{"formula": "dried amorphous SiO2, with strained, exposed Si and 1.4 free OH per nm²", "case": "surface Si atom (bonded to 3 O, and to O of the adsorbate; 1.3 Å below the adsorbate-free surface's top heavy atom) beside reacted MoOCl4 (inserted into a surface Si-O bond), coverage 0.69 per nm²", "xc": "r2SCAN+rVV10", "remark": "one small patch, and a learned potential made the glass; the surface is metastable, as it has a lower form; other products may be lower", "length of the shortest silicon–oxygen bond [angstrom]": 1.61, "longest Si–O bond [angstrom]": 1.64, "distance from surface Si to the bonded O atom of the adsorbate [angstrom]": 1.65}